DLPNO-CCSD(T)/CBS//B3LYP-D4 plus ωB97M-V/SMD solvation gives the aqueous-phase reaction between H₂O₂ and SiH₃(GeH₃) forming H₂O and SiH₂(OH)(GeH₃) (undissociated molecules at 1 mol/L in pure water, no explicit solvent) (remark: checked against only a few measurements) a Gibbs energy of reaction at 25 °C of -419.1 kJ/mol.
r2SCAN-D4/SMD//B3LYP-D4 predicts that the aqueous-phase reaction between H₂O₂ and GeF₃(SnH₃) forming H₂O and GeF₃(OSnH₃) (undissociated molecules at 1 mol/L in pure water, no explicit solvent) (remark: checked against only a few measurements) has a Gibbs energy of reaction at 25 °C of -321.5 kJ/mol.
DLPNO-CCSD(T)/CBS//B3LYP-D4 plus ωB97M-V/SMD solvation predicts that the reaction of Hf(OH)₃(OHf(OH)₃) with CH₃COOH in water to give Hf(OH)₃(OC(O)(CH₃)) and Hf(OH)₄ (undissociated molecules at 1 mol/L in pure water, no explicit solvent) (remark: checked against only a few measurements) has a Gibbs energy of reaction at 25 °C of 13.1 kJ/mol.
LC-ωPBE-D3(BJ)/SMD//B3LYP-D4 predicts that the aqueous-phase reaction between H₃PO₄ and Ge(OH)₃(OGeF₃) forming P(O)(OH)₂(OGeF₃) and Ge(OH)₄ (undissociated molecules at 1 mol/L in pure water, no explicit solvent) (remark: checked against only a few measurements) has a Gibbs energy of reaction at 25 °C of 14.9 kJ/mol.
DLPNO-CCSD(T)/CBS//B3LYP-D4 plus ωB97M-V/SMD solvation predicts that the aqueous reaction HCl + Ti(OH)3(OTiF(OH)2) → TiFCl(OH)2 + Ti(OH)4 (undissociated molecules at 1 mol/L in pure water, no explicit solvent) (remark: checked against only a few measurements) has a Gibbs energy of reaction at 25 °C of -13.2 kJ/mol.
r2SCAN-D4/SMD//B3LYP-D4 predicts that the aqueous-phase reaction between HF and GeH(OH)(GeH₃)₂ forming GeH₄ and GeHF(OH)(GeH₃) (undissociated molecules at 1 mol/L in pure water, no explicit solvent) (remark: checked against only a few measurements; the continuum hydrates HF too weakly) has a Gibbs energy of reaction at 25 °C of -49.3 kJ/mol.
DLPNO-CCSD(T)/CBS//B3LYP-D4 plus ωB97M-V/SMD solvation gives the reaction HF + Y(OH)₂(OY(OH)₂(H₂O))(H₂O) → YF(OH)₂(H₂O) + Y(OH)₃(H₂O) in water (undissociated molecules at 1 mol/L in pure water, no explicit solvent) (remark: checked against only a few measurements; the continuum hydrates HF too weakly) a Gibbs energy of reaction at 25 °C of -27.9 kJ/mol.
ωB97M-V/C-PCM//B3LYP-D4 gives the reaction H₂O₂ + Zn(OH)(OSn(OH)₃)(H₂O)₂ → Zn(OH)(OOH)(H₂O)₂ + Sn(OH)₄ in water (undissociated molecules at 1 mol/L in pure water, no explicit solvent) (remark: checked against only a few measurements) a Gibbs energy of reaction at 25 °C of 10.0 kJ/mol.
PBE0-D3(BJ)/SMD//B3LYP-D4 gives the aqueous reaction CH3C(O)OOH + [SiH(OH)(BH3)(SiH3)]⁻ → CH3COOH + [Si(OH)2(BH3)(SiH3)]⁻ (undissociated molecules at 1 mol/L in pure water, no explicit solvent) (remark: checked against only a few measurements) a Gibbs energy of reaction at 25 °C of -426.0 kJ/mol.
r2SCAN-D4/SMD//B3LYP-D4 predicts that the aqueous reaction H7F2N3Si3 (SMILES F[Si]1(F)N[SiH2]N[SiH2]N1) + H2O → SiF2(OH)(NHSiH2NHSiH2NH2) (undissociated molecules at 1 mol/L in pure water, no explicit solvent) (remark: checked against only a few measurements) has a Gibbs energy of reaction at 25 °C of -37.4 kJ/mol.
ωB97M-V/C-PCM//B3LYP-D4 predicts that the aqueous reaction H2O2 + In(OH)2(NH2)(H2O) → In(OH)2(ONH2)(H2O) + H2O (undissociated molecules at 1 mol/L in pure water, no explicit solvent) (remark: checked against only a few measurements) has a Gibbs energy of reaction at 25 °C of -75.5 kJ/mol.
LC-ωPBE-D3(BJ)/SMD//B3LYP-D4 predicts that the aqueous reaction H2O + [GeF6]²⁻ → HF + [GeF5(OH)]²⁻ (undissociated molecules at 1 mol/L in pure water, no explicit solvent) (remark: checked against only a few measurements; the continuum hydrates HF too weakly; continuum solvation is poor at so high a charge) has a Gibbs energy of reaction at 25 °C of 55.6 kJ/mol.
r2SCAN-D4/SMD//B3LYP-D4 gives the aqueous-phase reaction between H₂O and Hf(OH)₃(NH₂) forming NH₃ and Hf(OH)₄ (undissociated molecules at 1 mol/L in pure water, no explicit solvent) (remark: checked against only a few measurements) a Gibbs energy of reaction at 25 °C of -75.8 kJ/mol.
ωB97M-V/C-PCM//B3LYP-D4 predicts that the aqueous-phase reaction between H₂O₂ and Si(SiH₃)₃(OSiH₃) forming H₂O and Si(SiH₃)₂(OSiH₃)₂ (undissociated molecules at 1 mol/L in pure water, no explicit solvent) (remark: checked against only a few measurements) has a Gibbs energy of reaction at 25 °C of -519.4 kJ/mol.
ωB97M-V/SMD//B3LYP-D4 gives the aqueous reaction HOOCCOOH + Sn(OH)3(OSn(OH)3) → Sn(OH)3(OC(O)(C(O)(OH))) + Sn(OH)4 (undissociated molecules at 1 mol/L in pure water, no explicit solvent) (remark: checked against only a few measurements) a Gibbs energy of reaction at 25 °C of -14.2 kJ/mol and an electronic energy of reaction of -0.8 kJ/mol.
LC-ωPBE-D3(BJ)/SMD//B3LYP-D4 gives the aqueous reaction H2O + Si(OH)(OSiH3)3 → SiH3(OH) + Si(OH)2(OSiH3)2 (undissociated molecules at 1 mol/L in pure water, no explicit solvent) (remark: checked against only a few measurements) a Gibbs energy of reaction at 25 °C of 7.3 kJ/mol.
DLPNO-CCSD(T)/CBS//B3LYP-D4 plus ωB97M-V/SMD solvation predicts that the aqueous-phase reaction between SiH(OH)(NH₂)(SiH₃) and H₂O₂ forming Si(OH)₂(NH₂)(SiH₃) and H₂O (undissociated molecules at 1 mol/L in pure water, no explicit solvent) (remark: checked against only a few measurements) has a Gibbs energy of reaction at 25 °C of -455.3 kJ/mol.
DLPNO-CCSD(T)/CBS//B3LYP-D4 plus ωB97M-V/SMD solvation gives the aqueous reaction H3PO4 + Nb(O)(OH)2(ONb(O)(OH)2) → P(O)(OH)2(ONb(O)(OH)2) + Nb(O)(OH)3 (undissociated molecules at 1 mol/L in pure water, no explicit solvent) (remark: checked against only a few measurements) a Gibbs energy of reaction at 25 °C of 5.4 kJ/mol.